Computed values

RPBE run on Hg2SeTe (11-20) [R3m, #160], 4.6 Å film finished: electron affinity (EA) = 3.53 eV